the reaction CN* → C* + N* on Al-terminated γ-TiAl(110) was studied in optB88-vdW//rev-vdW-DF2 (remark: the same calculation in rev-vdW-DF2 missed its lab check), where its activation barrier from the adsorbed reactant equals 0.79 eV.

Within HISS, a peroxide O-O bond arising from self-trapping of holes (net charge +2) in amorphous In-Ga-Zn-O with [In]:[Ga]:[Zn] = 1:3:6 (on atoms within a few Å of an O site at the top of the valence band, originally bonded to Zn at 1.93 Å, Zn at 2.02 Å, Zn at 2.03 Å, Zn at 2.13 Å, Fermi level at the conduction band minimum, against the perfect film) (remark: a learned potential made the glass; not checked against measurements, and a related check on crystals missed; one site in one model) is found to have a formation energy (charge +2) of 3.89 eV.

Within r²SCAN, an interstitial Ar atom (Ar_i) in hexagonal lanthanum oxide is found to have a distance from the Ar atom to its nearest neighbour, O (charge 0) of 2.58 Å.

the gas-phase ion-pair formation e⁻ + AlMe2(GeH3) → AlMe(GeH3)⁺ + CH3⁻ + e⁻ was studied in CCSD(T)//ωB97X-D3(BJ) (remark: not checked against measurements), where its thermochemical threshold energy at 0 K equals 9.65 eV.

the gas-phase reaction SnMe(OH)3 → SnMe(OH)2 + OH was studied in CCSD(T)//PBE0-D3(BJ) (remark: not checked against measurements), where its bond dissociation enthalpy at 298 K equals 390.9 kJ/mol.

an isolated system of one neutral gallium atom and one neutral bromine atom (lowest electronic state found) was studied in scalar-relativistic r2SCAN, where its highest occupied orbital energy (0.6 Å apart) equals -2.68 eV, its highest occupied orbital energy (0.7 Å apart) equals -2.66 eV, its highest occupied orbital energy (0.8 Å apart) equals -2.91 eV, its highest occupied orbital energy (0.9 Å apart) equals -3.27 eV, its highest occupied orbital energy (1 Å apart) equals -3.63 eV and its highest occupied orbital energy (1.1 Å apart) equals -3.93 eV.

Er-doped polar orthorhombic ZrO2 (Pca2₁) with Er on 6.25% of cation sites and charge-compensating vacancies on 1.56% of O sites (stress-free, one quasi-random Zr30Er2O63 cell, lowest unconstrained path found for polarization reversal in 32 formula units) was studied in LDA (remark: not checked against measurements), where its switching barrier equals 22.1 meV per formula unit.

initially bare Mo(110), after adsorbing 1.2 S per nm² (0.84 nm² cell) was studied in r2SCAN+rVV10, where its mean Bader charge (added S bonded to 4 Mo) equals -0.90 e and its mean S-Mo bond length (added S bonded to 4 Mo) equals 2.566 Å.

ZnO (P63mc) with La on 6.25% of the Zn sites (2.6×10²¹ cm⁻³) (periodic array of neutral dopants, at the undoped r2SCAN lattice, no spin-orbit coupling) was studied in r²SCAN (remark: the same calculation in HSE06 missed its lab check), where its rise of the absorption edge (undoped host with as many electrons in rigid bands) equals 1.998 eV, its optical effective mass (undoped host with as many electrons in rigid bands) equals 0.584 m_e and its unscreened plasma energy (undoped host with as many electrons in rigid bands) equals 2.50 eV.

Within harmonic transition-state theory on rev-vdW-DF2, the loss of one H atom from adsorbed CH2CHC to the Ir(111) surface, leaving CHCHC* and H* (remark: this method missed its lab check on barriers) is found to have a log10 of the forward rate constant in s⁻¹ (200 °C) of 6.8, a log10 of the forward rate constant in s⁻¹ (300 °C) of 7.9, a log10 of the forward rate constant in s⁻¹ (400 °C) of 8.7 and a log10 of the backward rate constant in s⁻¹ (300 °C, per site at unit coverages) of 7.7.

t-phase (P42/nmc) Hf0.5Zr0.5O2 with Sc dopants on 6.25% of cation sites and both compensating (1.56%) and uncompensated (3.12%) vacancies on the O sublattice (stress-free, one quasi-random Hf15Zr15Sc2O61 cell) was studied in r2SCAN+rVV10 (remark: the tetragonal cell is distorted, and is tetragonal only on average), where its mean Born effective charge of Sc equals 3.93 e, its mean Born effective charge of Hf equals 5.34 e, its mean Born effective charge of Zr equals 5.08 e and its mean Born effective charge of O equals -2.69 e.

Fd-3m Si with [C_Si] = 1.5×10²¹ cm⁻³ (3.12% of lattice sites) (periodic array of neutral dopants, at the undoped r2SCAN lattice, no spin-orbit coupling) was studied in r²SCAN (remark: not checked against measurements), where its shift of the valence band edge on doping (aligned at the host's cores) equals 0.003 eV, its spectral weight kept by the valence band edge equals 93 %, its share of the valence band edge on C equals 2.9 %, its shift of the conduction band edge on doping (aligned at the host's cores) equals 0.016 eV, its spectral weight kept by the conduction band edge equals 94 % and its share of the conduction band edge on C equals 3.2 %.

Within r²SCAN, NiSi (nickel monosilicide) (space group Pnma) (MnP-type structure, axes b < a < c, in compression along [001], other stresses relaxed) is found to have a strain energy (at 10% compressive strain) of 50.7 meV/atom.

cation-codoped polar orthorhombic ZrO2 containing La (6.25% of cation sites) and Ta (6.25% of cation sites) ((001) film at 0% biaxial strain, one quasi-random Zr28La2Ta2O64 cell, single domain, axis 1 the long one and 3 along the polarization as counted from fluorite) was studied in r²SCAN (remark: not checked against measurements), where its elastic constant C11 equals 314 GPa, its elastic constant C22 equals 372 GPa, its elastic constant C33 equals 361 GPa, its elastic constant C23 equals 127 GPa, its elastic constant C13 equals 96 GPa and its elastic constant C12 equals 125 GPa.

the aqueous cleavage of the Si-O bond of SiF-O at a corner of the cube Si8O12, whose other corners bear H (a cluster model of SiO2) by water (3 further explicit waters, in pure water, an alternative to the lowest path found, associative path) was studied in r2SCAN-D4/SMD//B3LYP-D4 (remark: this method missed its lab check), where its Gibbs energy barrier at 25 °C (largest rise from the reactants or any minimum reached first) equals 58.3 kJ/mol.

Within CCSD(T)//ωB97X-D3(BJ), gaseous Ni(CO) (name: carbonylnickel) (remark: not checked against measurements) is found to have an adiabatic electron affinity of 0.70 eV and an anion vertical detachment energy of 0.67 eV.

wurtzite Al0.83Sc0.17N containing 4.17 at.% lanthanum relative to total cations (stress-free, one quasi-random Al38Sc8La2N48 cell) was studied in HSE06, where its static permittivity perpendicular to c (at fixed strain) equals 9.31 and its static permittivity along c (at fixed strain) equals 11.61.

Within PBEsol on r2SCAN+rVV10 geometries, the short-circuited TiN(111)/wz-Al0.67Sc0.33N(0001)/TiN(111) heterostructure with each electrode terminated by its Ti plane (8 cation planes thick, ordered alloy with zigzag chains of the rarer cation, rock-salt TiN strained to fit the film, single domain, with 1/3 N added for each outermost cation at its top interface, polarized away from the top interface) (remark: not checked against measurements; the electrode is strained by up to 5.6%; an interface reacted; carriers spilled into the film in r2SCAN+rVV10, so barriers and fields reflect a pinned band edge, not the interface) is found to have an out-of-plane electric field in the film (negative if it opposes the polarization) of 11.3 MV/cm.

the gas-phase dissociative ionization e⁻ + RuCpEt(CO) → RuEt(CO) + Cp⁺ + 2 e⁻ was studied in PBE0-D3(BJ)//ωB97X-D3(BJ) (remark: not checked against measurements), where its thermochemical threshold energy at 0 K equals 12.25 eV.

the asymmetric 41.0° grain boundary (1 -11 7)/(3 -3 1) (Σ57) in L12 Al3Sc was studied in r²SCAN, where its radius of the largest interstitial hole, to the nearest nucleus equals 2.38 Å.

Within HSE06 on r2SCAN geometries, an O atom (bonded to 2 In and 2 Zn; 2.74 Å from the defect) at an O vacancy (charge +2; the missing O was bonded to 4 In and 1 Zn; nearest metals Zn at 2.2 Å, In at 2.5 Å, In at 2.6 Å, In at 2.7 Å and In at 2.8 Å) in non-crystalline In-Zn oxide of metal composition In:Zn = 5:1 (remark: such values missed their lab check; a learned potential made the glass) is found to have a quadrupole coupling C_Q of ¹⁷O of -2.84 MHz.

The reaction Si-O + HF → Si-F + H-O of one molecule with one Si-O bond in amorphous Si2N2O (at one 1.61 Å bond picked as typical, with the attacked Si bonded to 3 O and 1 N, and the leaving O to 2 Si at an angle of 122° to the bond) was studied in transition-state theory on r2SCAN+rVV10 (remark: not checked against measurements; a learned potential made the glass; other bonds change too; the highest of 2 saddles; the attacked bond doesn't fully break; no tunnelling or back reaction), where its log10 of the prefactor in s⁻¹ (including the zero-point term, 900 °C) equals 12.7.

an O vacancy with added NH near the interface of amorphous HfO2 on amorphous In2O3 (1.3 Å into the amorphous In2O3 from interface 1) was studied in HISS (remark: one site in one model; a metastable level in HSE06; the passivant doesn't stay bonded at the defect; a nearby site is lower; a lower state of another sort isn't counted; includes a wider rearrangement of the stack; its depth differs with its charge; the same calculation in HSE06 missed its lab check), where its transition level above valence band of amorphous In2O3 (+3/+2) equals 1.79 eV.

Within r2SCAN+rVV10, one Cd atom on free-standing monolayer 1T-PtSe2 with one Se vacancy in the upper face (where it lands from above) (remark: this method missed its lab check) is found to have a height above the sheet's mid-plane of 1.52 Å.